Computed values

- Co at the Σ3 (112)[1-10] symmetric tilt grain boundary in fcc Ir, substituting for Ir, 1.38 solute atoms per nm²: r2SCAN nearest-neighbor Co-Ir distance (shortest) 2.66 angstrom, Co solute Bader net charge 0.60 e, Δδ_n (normal expansion, relative to clean GB) -0.02 angstrom, cobalt solute magnetic moment 1.96 μ_B